| Formula | System | Method | Remark | Thermochemical onset at 0 K [eV] |
|---|---|---|---|---|
| gas-phase dissociative attachment (e + SnH2(C2H4) → C2H4 + SnH2⁻) | - | ωB97M-V//ωB97X-D3(BJ) | not checked against measurements | -0.63 |
| reaction SiCl(OH)2(g) + e⁻ → Si(OH)2⁺(g) + Cl(g) + 2e⁻ | - | ωB97M-V//ωB97X-D3(BJ) | not checked against measurements | 11.70 |
| dissociative attachment process e + SiHClBr → Br + SiHCl⁻ in the gas phase | - | CCSD(T)//ωB97X-D3(BJ) | not checked against measurements | 1.45 |
| gas-phase DEA channel Ge(SH)2 + e⁻ → Ge(SH) + SH⁻ | - | ωB97M-V//ωB97X-D3(BJ) | not checked against measurements | 0.97 |
| the gas-phase ion-pair formation e⁻ + nPrNH2 → CH3CH2CH2NH⁺ (rearranged) + H⁻ + e⁻ | parent molecule: propylamine | ωB97M-V//ωB97X-D3(BJ) | not checked against measurements | 8.58 |
| the gas-phase ion-pair formation e⁻ + Hdmap → (CH3)2NCH2CHCH3⁺ (rearranged) + OH⁻ + e⁻ | parent molecule: 1-dimethylamino-2-propanol | CCSD(T)//ωB97X-D3(BJ) | not checked against measurements | 7.14 |
| the gas-phase dissociative electron attachment e⁻ + OsMe3 → OsMe2 + CH3⁻ | - | CCSD(T)//ωB97X-D3(BJ) | not checked against measurements | 2.52 |
| gas-phase dissociative electron attachment e⁻ + SnH3(tBu) → SnH2(tBu) + H⁻ | - | CCSD(T)//ωB97X-D3(BJ) | not checked against measurements | 2.49 |